o-HfO2 (Pca21), pair made of oxygen-site fluorine and the hydrogen interstitial, charge -1, spin 1/2, on the O site with 3 Hf at a mean 2.10 Å, about C1 symmetry, nucleus: Hf with 7 O at 2.03 to 2.26 Å, 5.88 Å from the atom with the most spin | DD-PBE0 on HSE06 geometries (remark: hardly checked against measurements for such a metal; this charge is never the stable one; the electron may be partly the host's own; the orbital term is left out, and may be large; the isotropic part lacks core polarization) | Hf-177 isotropic HFCC 24.0 MHz | ¹⁷⁷Hf anisotropic hyperfine parameter b (A∥ = a + 2b) 0.45 MHz
ordered Hf0.5Zr0.5O2 (Pc), pair made of hafnium-site aluminum and the hydrogen interstitial, polar orthorhombic phase, Hf and Zr in alternate (001) planes, charge -1, spin 1/2, about C1 symmetry, nucleus: Hf with 7 O at 2.06 to 2.34 Å, 3.28 Å from the atom with the most spin | PBEsol on HSE06 geometries (remark: hardly checked against measurements for such a metal; this charge is never the stable one; the isotropic part lacks core polarization) | Hf-177 isotropic HFCC -4.99 MHz | ¹⁷⁷Hf anisotropic hyperfine parameter b (A∥ = a + 2b) 2.26 MHz
α-quartz GeO2, pair made of germanium-site hafnium and germanium-site hafnium, charge +1, spin 1/2, about C1 symmetry, nucleus: Hf with 5 O at 1.92 to 2.28 Å, part of the defect, 2.13 Å from the atom with the most spin | r2SCAN on HSE06 geometries (remark: a lower, rearranged state exists; the isotropic part lacks core polarization) | Hf-177 isotropic HFCC -31.8 MHz | ¹⁷⁷Hf anisotropic hyperfine parameter b (A∥ = a + 2b) -0.46 MHz
hafnon (HfSiO4), hafnium-site tin, charge +1, spin 1/2, about C1 symmetry, nucleus: Hf with 8 O at 2.05 to 2.28 Å, 2.12 Å from the atom with the most spin | r2SCAN on HSE06 geometries (remark: the isotropic part lacks core polarization) | Hf-177 isotropic HFCC -14.8 MHz | ¹⁷⁷Hf anisotropic hyperfine parameter b (A∥ = a + 2b) -0.55 MHz
w-AlN, pair made of aluminum-site calcium and aluminum-site hafnium, charge -1, spin 1/2, about C1 symmetry, nucleus: Hf with 5 N at 2.01 to 2.89 Å, part of the defect and with the most spin | DD-PBE0 on HSE06 geometries (remark: hardly checked against measurements for such a metal; the orbital term is left out, and may be large; the isotropic part lacks core polarization) | Hf-177 isotropic HFCC 127 MHz | ¹⁷⁷Hf anisotropic hyperfine parameter b (A∥ = a + 2b) 21.2 MHz